First-principles data

r²SCAN+rVV10 predicts that Sc5SbSe5 (C2/m, No. 12) has a density of 4.94 g/cm³, an energy above competing phases of 39 meV/atom, a cohesive energy of 5.18 eV/atom and a states at Fermi level of 0.36 per eV per atom.